Calculated properties

bare InP(110) following hydrogen adsorption, 12.2 × 10¹⁴ cm⁻² H added, reaction 1/2 H2(g) → H(surface), 1.47 nm² cell by r²SCAN+rVV10 (remark: this method missed its lab check on metals; a rebuilt layer, which a real surface needn't reach) → mean reaction energy (from 10.9 per nm² up to this coverage) 0.37 eV
N-covered Nb(110) at a coverage of 19.6 N atoms/nm², starting from the clean surface, reaction NH3(g) → N(surface) + 3/2 H2(g), 0.92 nm² cell by rev-vdW-DF2//r²SCAN+rVV10 (remark: r2SCAN+rVV10 missed its lab check) → mean reaction energy (from zero up to this coverage) -1.65 eV
reconstructed, initially clean β-Si3N4(0001) slab with 3 Br substituted for each of 2.7 N atoms per nm², reaction N(surface) + 3/2 Br2(g) → 3 Br(surface) + 1/2 N2(g), 1.50 nm² cell by RPBE//r²SCAN+rVV10 (remark: not checked against measurements; a rebuilt layer, which a real surface needn't reach; its edge-sharing tetrahedra may be unusually reactive) → mean reaction energy (from zero up to this coverage) -4.17 eV
rearranged form of bare C54-TiSi2(001), after adsorbing 11.5 N per nm², reaction NH3(g) → N(surface) + 3/2 H2(g), 1.57 nm² cell by rev-vdW-DF2//r²SCAN+rVV10 (remark: not checked against measurements; a rebuilt layer, which a real surface needn't reach) → mean reaction energy (from zero up to this coverage) -0.68 eV
(100) face of cubic TaN carrying 5.2 adsorbed fluorine atoms per nm², with no adsorbates beforehand, reaction F(g) → F(surface), 0.77 nm² cell by r²SCAN+rVV10 (remark: not checked against measurements; r2SCAN+rVV10's magnetism here may be an artefact; the starting surface has a lower form) → mean reaction energy (from zero up to this coverage) -5.74 eV
F-substituted OH/Si(111) (one OH atop each outermost Si, 2.6 OH per nm² replaced), reaction OH(surface) + HF(g) → F(surface) + H2O(g), 1.15 nm² cell by RPBE//r²SCAN+rVV10 (remark: r2SCAN+rVV10 missed its lab check on metals) → mean reaction energy (from zero up to this coverage) -0.38 eV, mean reaction energy (from 0.9 per nm² up to this coverage) -0.38 eV
GaN(10-10) with one F atop each top-layer Ga and one H atop each top-layer N, after 6.1 HF/nm² uptake, reaction HF(g) → HF(surface, split or whole), 0.99 nm² cell by r²SCAN+rVV10 (remark: not checked against measurements; a rebuilt layer, which a real surface needn't reach) → mean reaction energy (from zero up to this coverage) -0.87 eV, mean reaction energy (from 4.1 per nm² up to this coverage) -1.04 eV
I-covered Rh(111) at a coverage of 12.1 I atoms/nm², starting from the clean surface, reaction 1/2 I2(g) → I(surface), 0.75 nm² cell by RPBE//r²SCAN+rVV10 (remark: r2SCAN+rVV10 missed its lab check; a rebuilt layer, which a real surface needn't reach; r2SCAN+rVV10's magnetism here may be an artefact) → mean reaction energy (from zero up to this coverage) -0.47 eV, mean reaction energy (from 8.0 per nm² up to this coverage) 0.03 eV
initially bare α-quartz SiO2(0001), closed by siloxane bridges, after adsorbing 3.5 HCl per nm², reaction HCl(g) → HCl(surface, split or whole), 1.44 nm² cell by r²SCAN+rVV10 (remark: not checked against measurements; a rebuilt layer, which a real surface needn't reach) → mean reaction energy (from 2.8 per nm² up to this coverage) -0.75 eV
diamond(111), with one H on each top C atom, after replacing 1.1 H per nm² by F, reaction H(surface) + HF(g) → F(surface) + H2(g), 0.88 nm² cell by rev-vdW-DF2//r²SCAN+rVV10 (remark: r2SCAN+rVV10 missed its lab check on metals) → mean reaction energy (from zero up to this coverage) 0.62 eV